Simulation summary

- OH-terminated α-cristobalite SiO₂(101) bearing 4.9 single Si–OH groups per square nanometer, C atom (in C9H17HfN2O3; bonded to H, 2 C and Hf) of the adsorbed product of the step O-Hf(C5H5)(NMe2)2* + O3 → O-Hf(NMe2)2(C5H5O3)* (earlier: HfCp(NMe2)3 binds at O-H and loses NMe2 as HNMe2), coverage = 0.61/nm2: HSE06 ΔSCF on r²SCAN+rVV10 geometries (remark: its lab check passed, but had no case like this; the product may have lower forms) C 1s XPS binding energy referred to the vacuum level of the surface before adsorption and calibrated to a single measured peak 289.09 eV
- adsorbate-free Ru (0001) facet, C atom (bonded to 3 H and C) of intact adsorbed RuCpEt(CO)2, coverage = 0.99/nm2: r²SCAN ΔSCF on r²SCAN+rVV10 geometries (remark: its lab check passed, but had no case like this; at best metastable, as a reacted form is lower; the hole is probably overscreened in this small cell; a charge-transfer final state, so the main line may lie higher) C 1s binding energy (referenced to the Fermi level, calibrated to one measured line) 284.54 eV